1. (010)-oriented MoPd$_{5}$ surface in Cmmm, orthorhombic, 11.6 Å film: r2SCAN+SOC calculated VBM–CBM gap 0.00 eV
2. TlHgInCl6 in P312: SevenNet-l3i5 (machine-learned potential) arithmetic mean of the Voigt and Reuss shear moduli 3.40 GPa, Young's modulus (Voigt–Reuss–Hill average) 9.61 GPa, elastic constant C$_{11}$ 33.49 GPa, elastic constant C$_{12}$ 22.86 GPa, elastic constant C$_{13}$ 13.02 GPa, elastic constant C$_{33}$ 17.15 GPa
3. (001)-oriented TiTaB$_{3}$ surface in Cmcm, orthorhombic, 6.1 Å film: PBEsol work function 4.27 eV
4. (100)-oriented MnNi$_{4}$Ge surface in C2/m, monoclinic, 15.0 Å film: HSEsol (remark: doubtful: it includes the strain energy of another functional's geometry) surface energy γ 1.89 J/m²